{"compound": "monoclinic Ga3InSe4Te2", "space_group": "Cm", "method": "DFT (PBEsol)", "incompressibility [GPa]": 27}
{"compound": "L10 iron platinum", "space_group": "P4/mmm", "system": "Cd_Pt, 1 out of 16", "method": "DFT (r2SCAN)", "DOS within ~0.4 eV of EF [states/eV per atom]": 0.585, "spin polarization near EF [%]": -56.65, "highest spin moment of any atom [Bohr magnetons]": 3.302}
{"compound": "orthorhombic perovskite scandium aluminate", "system": "Ba_Sc, 1 out of 8", "method": "DFT (LDA)", "cell spin magnetic moment [Bohr magnetons]": 0.991, "highest spin moment of any atom [Bohr magnetons]": 0.194}
{"compound": "monoclinic SSb4Te5", "space_group": "Cm", "system": "two-dimensional (2D) nanosheet, 1L", "method": "HSE06+D3", "theoretical lowest direct bandgap [eV]": 1.207}
{"compound": "monoclinic Hf3PTe3", "space_group": "P21/m", "method": "DFT (PBEsol)", "lowest zone-center optical phonon frequency (negative if imaginary) [1/cm]": 37.32}
{"compound": "tetragonal AgAl7", "space_group": "P4/mmm", "system": "Vac_Al^{0} (site 1 of 4), 32-site supercell", "method": "hybrid DFT (HSE06)", "DOS within ~0.4 eV of EF [states/eV per atom]": 0.330}
{"compound": "cubic HfRhRuZr", "space_group": "F-43m", "system": "Vac_Hf^{0}, relative to the pure elements, supercell of 32 atoms", "method": "DFT (PBEsol)", "formation energy [eV]": 2.53}
{"compound": "Ga2SeS", "space_group": "Pm", "system": "sheet, 1 layer", "method": "PBEsol+D3(BJ)", "ionisation energy [eV]": 5.98}